## Ta3NbCr2N6 (Pm, #6), alternating spin-up and spin-down (001) planes
DFT (PBE) results
volume: 10.8 Å³ per atom

## SnMgO2 (Aem2)
rev-vdW-DF2 results
volume: 13.3 Å³ per atom